Simulation summary

Ag4Sn (I4/m) by MS-PBEl → density of states N(E) averaged over approximately EF ± 0.2 eV 0.263 states/eV per atom